DFT results

Task: estimate the HSE06 on r2SCAN geometries result for an In atom (bonded to 5 O; 3.37 Å from the defect) at interstitial H (charge +1; as a hydroxyl; nearest metals In at 2.6 Å, In at 2.6 Å, In at 2.6 Å, In at 2.8 Å and In at 3.4 Å) in amorphous oxide of In and Zn in the atomic ratio 5:1 (remark: such values missed their lab check, which had only other elements; a learned potential made the glass; the sign means little, as η is near 1).
Answer: quadrupole coupling C_Q of ¹¹⁵In -202 MHz

Task: estimate the r2SCAN meta-GGA result for an In atom (bonded to 5 O; to 4 O without the defect; 2.63 Å from the defect) at an O vacancy holding one H (charge -1; as H on metal; the missing O was bonded to 1 In and 2 Ga; nearest metals Ga at 2.0 Å, Ga at 2.2 Å, In at 2.3 Å, In at 2.8 Å and In at 3.5 Å) in amorphous oxide of In and Ga in the atomic ratio 1:1 (remark: such values missed their lab check, which had only other elements; a learned potential made the glass; metals trap two of the electrons, and in HSE06 such forms are almost never as stable as charge +1; includes a lasting rearrangement of the glass).
Answer: quadrupole coupling C_Q of ¹¹⁵In -306 MHz and field-gradient asymmetry η 0.34

Q: What does LAK on r2SCAN geometries give for an In atom (bonded to 5 O; to 4 O without the defect; 3.71 Å from the defect) at an O vacancy with one H 2.6 Å away (charge -1; as H on metal; the missing O was bonded to 2 In and 1 Ga; the metals nearest to the vacant site are In at 1.4 Å, In at 1.9 Å, Ga at 2.2 Å, In at 3.4 Å and In at 3.4 Å) in amorphous In-Ga oxide (In:Ga = 2:1) (remark: such values missed their lab check, which had only other elements; a learned potential made the glass; metals trap two of the electrons, and in HSE06 such forms are almost never as stable as charge +1)?
A: The quadrupole coupling C_Q of ¹¹⁵In is 223 MHz.

Task: estimate the r2SCAN meta-GGA result for an In atom (bonded to 5 O; to 4 O without the defect; 3.62 Å from the defect) at interstitial H (charge -1; as H on metal; nearest metals Ga at 1.6 Å, In at 2.3 Å, In at 3.0 Å, Ga at 3.4 Å and In at 3.5 Å) in amorphous oxide of In and Ga in the atomic ratio 3:1 (remark: such values missed their lab check, which had only other elements; a learned potential made the glass; usually not the lowest form at this charge; includes a lasting rearrangement of the glass).
Answer: quadrupole coupling C_Q of ¹¹⁵In -252 MHz and field-gradient asymmetry η 0.83